DFT results

SrCa₂GeI₂ in Fddd, (0 1 0) face, slab: large
functional: the study of adsorption in HSE06+D4 (starting from r2SCAN+rVV10's structures)
adsorption energy of CO by HSE06+D4: -0.78 eV